First-principles data

formula, symmetry, functional, remark, formation energy from the elements [eV atom⁻¹]
Co8IrAg2Cu, Pm, r2SCAN, doubtful: it includes the strain energy of another functional's geometry, 0.21